Calculated properties

Compound & Symmetry & Method & Remark & Result \\
\hline
Na2OsO4 & P-62m, No. 189 & HSE06 with spin–orbit coupling & The electrons are so heavy that they may hop rather than move in bands, which the calculation assumes & intrinsic Seebeck coefficient at 900 K with DOS scattering 1070 μV K⁻¹ \\
rock-salt stannous telluride & - & r2SCAN with spin–orbit coupling & The undoped crystal's own electrons and holes change the coefficient by 10 μV/K or more up to 10¹⁸ per cm³ at 300 K, up to 10¹⁹ at 600 K and up to 10²⁰ at 900 K, and the second set's often at heavier doping and lower temperature too. Those values hang on the gap, and on giving electrons and holes the same relaxation time. r2SCAN usually makes a gap too narrow. HSE06 gives these bands a gap of 0.06 eV & intrinsic Seebeck coefficient at 300 K with DOS scattering 272 μV K⁻¹; intrinsic Seebeck coefficient at 600 K with DOS scattering 152 μV K⁻¹; intrinsic Seebeck coefficient at 900 K with DOS scattering 110 μV K⁻¹ \\